Computed values

* Al5Cu2Ir2Ni (space group #8), +1.5% isotropic strain within the (010) plane: HSE12s mean density of states in a window of roughly ±0.2 eV centred on E_F 0.300 states/eV per atom